Simulation summary

DFT (r2SCAN) predicts that In₃Pt₄PdBa₂ (space group P-4m2) has a Pt–In nearest-neighbor distance of 2.66 angstrom, a Pd–Pt nearest-neighbor distance of 2.76 angstrom and a Ba–Pt nearest-neighbor distance of 3.47 angstrom. DFT (r2SCAN) gives AuTiHf₂C (space group P4/mmm) a Ti–C nearest-neighbor distance of 2.10 angstrom, a Hf–C nearest-neighbor distance of 2.22 angstrom and a Hf–Au nearest-neighbor distance of 3.05 angstrom. DFT (r2SCAN) gives RuSi₂ (space group Cmce) a Ru–Si nearest-neighbor distance of 2.44 angstrom. r2SCAN+U+rVV10 predicts that C₁₄H₂₈CoN₂O₁₂ (space group P-1) has a H–O nearest-neighbor distance of 0.98 angstrom, a H–C nearest-neighbor distance of 1.08 angstrom, a C–O nearest-neighbor distance of 1.26 angstrom, a N–C nearest-neighbor distance of 1.33 angstrom, a shortest C–C bond length of 1.38 angstrom and a Co–O nearest-neighbor distance of 2.08 angstrom. DFT (r2SCAN) gives AlZn₄Ca₂Ge₃ (space group P-4m2) a Zn–Ge nearest-neighbor distance of 2.42 angstrom, a Zn–Al nearest-neighbor distance of 2.58 angstrom and a Ca–Ge nearest-neighbor distance of 3.17 angstrom. DFT (r2SCAN) gives Ga₃Cu₂Mg₃ (space group Cmcm) a Cu–Ga nearest-neighbor distance of 2.41 angstrom, a Mg–Cu nearest-neighbor distance of 2.80 angstrom and a Mg–Ga nearest-neighbor distance of 2.80 angstrom. DFT (r2SCAN) predicts that Fe2GaSi (space group Pm-3m) has a Fe–Si nearest-neighbor distance of 2.34 angstrom and a Fe–Ga nearest-neighbor distance of 2.44 angstrom. r2SCAN+U predicts that GaFeBi₂O₆ (space group P2₁/c) has a Ga–O nearest-neighbor distance of 1.99 angstrom, a Fe–O nearest-neighbor distance of 2.03 angstrom and a Bi–O nearest-neighbor distance of 2.29 angstrom. r2SCAN+rVV10 gives PdCs₄P₂S₈ (space group P-1) a P–S nearest-neighbor distance of 2.00 angstrom, a Pd–S nearest-neighbor distance of 2.34 angstrom and a Cs–S nearest-neighbor distance of 3.46 angstrom. DFT (r2SCAN) gives Sc6Sb3As2Se (space group C2/m) a Sc–As nearest-neighbor distance of 2.74 angstrom, a Sc–Se nearest-neighbor distance of 2.81 angstrom and a Sc–Sb nearest-neighbor distance of 2.87 angstrom. DFT (r2SCAN) gives BiInPt (space group F-43m) a Pt–Bi nearest-neighbor distance of 2.87 angstrom and a Pt–In nearest-neighbor distance of 2.87 angstrom. r2SCAN+rVV10 gives CsK2InBr4 (space group P2/m) a K–Br nearest-neighbor distance of 3.23 angstrom, an In–Br nearest-neighbor distance of 3.38 angstrom and a Cs–Br nearest-neighbor distance of 3.49 angstrom. r2SCAN+rVV10 predicts that Y4SnBi3 (space group Pm-3m) has an Y–Bi nearest-neighbor distance of 3.13 angstrom and an Y–Sn nearest-neighbor distance of 3.13 angstrom. DFT (r2SCAN) predicts that FeY₃B₇ (space group Cmcm) has a shortest B–B bond length of 1.70 angstrom, a Fe–B nearest-neighbor distance of 2.26 angstrom and an Y–B nearest-neighbor distance of 2.61 angstrom. DFT (r2SCAN) gives NiRhPt2 (space group P4/mmm) a Ni–Pt nearest-neighbor distance of 2.70 angstrom and a Rh–Pt nearest-neighbor distance of 2.70 angstrom. r2SCAN+U predicts that Rb2NpPuO6 (space group Fm-3m) has a Np–O nearest-neighbor distance of 2.08 angstrom, a Pu–O nearest-neighbor distance of 2.24 angstrom and a Rb–O nearest-neighbor distance of 3.06 angstrom. r2SCAN+rVV10 predicts that RbCs₂OCl (space group Cmcm) has a Rb–O nearest-neighbor distance of 2.80 angstrom, a Cs–O nearest-neighbor distance of 2.88 angstrom and a Rb–Cl nearest-neighbor distance of 3.25 angstrom. DFT (r2SCAN) gives AlFe₃ (space group Fm-3m) a Fe–Al nearest-neighbor distance of 2.50 angstrom and a shortest Fe–Fe bond length of 2.50 angstrom. r2SCAN+rVV10 gives La[B(OH)4](SO4)·H2O (space group P-1) a H–O nearest-neighbor distance of 0.97 angstrom, a B–O nearest-neighbor distance of 1.46 angstrom, a S–O nearest-neighbor distance of 1.46 angstrom and a La–O nearest-neighbor distance of 2.46 angstrom. DFT (r2SCAN) predicts that In₃Cu₂Sr₂ (space group C2/m) has a Cu–In nearest-neighbor distance of 2.68 angstrom and a Sr–Cu nearest-neighbor distance of 3.19 angstrom. DFT (r2SCAN) gives NaCd2InO4 (space group I-42m) an In–O nearest-neighbor distance of 2.06 angstrom, a Cd–O nearest-neighbor distance of 2.20 angstrom and a Na–O nearest-neighbor distance of 2.29 angstrom. DFT (r2SCAN) predicts that Cu₉Mg₃Y₂ (space group C222) has a shortest Cu–Cu bond length of 2.43 angstrom, a Mg–Cu nearest-neighbor distance of 2.57 angstrom, a shortest Mg–Mg bond length of 2.57 angstrom and an Y–Cu nearest-neighbor distance of 2.83 angstrom. r2SCAN+rVV10 predicts that In₂Mg₃Cl₈ (space group C2/m) has a Mg–Cl nearest-neighbor distance of 2.47 angstrom and an In–Cl nearest-neighbor distance of 2.96 angstrom. r2SCAN+rVV10 gives UAg₂Cs₂S₄ (space group C2/m) an Ag–S nearest-neighbor distance of 2.52 angstrom, a U–S nearest-neighbor distance of 2.72 angstrom and a Cs–S nearest-neighbor distance of 3.51 angstrom. r2SCAN+rVV10 gives SnRbSbTe₃ (space group P2₁/m) a Sn–Te nearest-neighbor distance of 2.86 angstrom, a Sb–Te nearest-neighbor distance of 2.94 angstrom and a Rb–Te nearest-neighbor distance of 3.67 angstrom. DFT (r2SCAN) predicts that Ag₂NaPO₄ (space group I-42m) has a P–O nearest-neighbor distance of 1.55 angstrom, an Ag–O nearest-neighbor distance of 2.36 angstrom and a Na–O nearest-neighbor distance of 2.42 angstrom. DFT (r2SCAN) predicts that FrCu3O2 (space group P-3m1) has a Cu–O nearest-neighbor distance of 1.83 angstrom and a Fr–O nearest-neighbor distance of 3.45 angstrom. r2SCAN+rVV10 gives AuRbTe₂ (space group P4/mbm) an Au–Te nearest-neighbor distance of 2.67 angstrom and a Rb–Te nearest-neighbor distance of 3.75 angstrom. r2SCAN+rVV10 gives BiAu₂K₄Sb (space group Amm2) an Au–Sb nearest-neighbor distance of 2.66 angstrom, an Au–Bi nearest-neighbor distance of 2.74 angstrom, a K–Au nearest-neighbor distance of 3.50 angstrom and a K–Sb nearest-neighbor distance of 3.53 angstrom. DFT (r2SCAN) gives PdNiMg₂ (space group P4/mmm) a Mg–Ni nearest-neighbor distance of 2.64 angstrom and a Mg–Pd nearest-neighbor distance of 2.71 angstrom. r2SCAN+rVV10 gives RbK2US4 (space group P2/m) a U–S nearest-neighbor distance of 2.51 angstrom, a K–S nearest-neighbor distance of 3.05 angstrom and a Rb–S nearest-neighbor distance of 3.17 angstrom. r2SCAN+U predicts that NpSc₂NiO₈ (space group C2/m) has a Ni–O nearest-neighbor distance of 1.87 angstrom, a Np–O nearest-neighbor distance of 1.89 angstrom and a Sc–O nearest-neighbor distance of 2.02 angstrom.